Calculated properties

| formula | symmetry | system | method | bulk modulus B0 [GPa] | lab value |
|---|---|---|---|---|---|
| Sc3InC | Pm-3m | on the lattice of Ti3InC | LDA | 234 | - |
| rhombohedral ordered Ga0.5Al0.5N | R3m | -0.8% isotropic strain within the (0001) plane | PBEsol | 206 | - |
| NaCl-type RbI | - | - | rSCAN | 11 | bulk modulus = 10.6 GPa (rocksalt, 293 K) |
| cadmium thiogallate (CdGa2S4) | - | - | PBEsol | 41 | - |
| cubic ReSTe | F-43m | - | PBEsol | 81 | - |
| trigonal ordered In0.5Ga0.5P | P3m1 | +1.2% [0001] uniaxial strain | PBEsol | 71 | - |
| tetragonal InMgBi | P4/nmm | - | PBEsol | 35 | - |
| CuAu-ordered Al0.5Ga0.5As | - | - | PET-OMAD-S (machine-learned potential) | 65 | - |
| half-Heusler TiNiGe | F-43m | - | LDA | 173 | - |
| hexagonal Li3Sb | P63/mmc | - | PET-OMAD-S (machine-learned potential) | 29 | - |
| trigonal CaBe2As2 | P-3m1 | - | PET-OMAD-S (machine-learned potential) | 72 | - |
| wurtzite BP | - | under 16 GPa | PBEsol | 228 | BP (F-43m) at ambient pressure: bulk modulus = 169 GPa |
| RuAl6 | R-3 | - | PBEsol | 122 | - |
| orthorhombic Sr2Sn | Pnma | - | PET-OMAD-S (machine-learned potential) | 25 | - |
| cubic ZrIr3 | Pm-3m | constrained to the TiIr3 lattice | PBEsol | 427 | - |
| MoTaW2 | P4/mmm | - | r2SCAN | 279 | - |
| cubic SrTl | Pm-3m | - | PET-OMAD-S (machine-learned potential) | 27 | - |
| tetragonal ScAlP2 | P-4m2 | - | PET-MAD-S 1.6 (machine-learned potential) | 75 | - |
| cubic Ba4S3O | Pm-3m | - | LDA | 54 | - |
| trigonal ordered Hg0.5Zn0.5S | P3m1 | - | Stillinger-Weber (force field) | 87 | - |
| tetragonal ordered Zn0.5Cd0.5S | P-4m2 | - | PBEsol | 70 | - |
| HfTiC | R3m | - | PBEsol | 143 | - |
| AlB2-type VB2 | P6/mmm | under 15 GPa | PBEsol | 357 | VB2 (P6/mmm) at ambient pressure: bulk modulus = 286 GPa |
| B2 WMo | Pm-3m | - | PET-OMAD-S (machine-learned potential) | 279 | - |